Crystal	System	Method	Remark	Quadrupole coupling C_Q of ¹⁷O [MHz]
low-density amorphous structure of InGaZnO₄ at 5.24 grams per cubic centimetre	O atom (bonded to 2 Ga and 1 Zn at 1.83 to 1.89 Å), defect-free, quenched sample 6	LAK on r2SCAN geometries	such values missed their lab check; a learned potential made the glass	5.23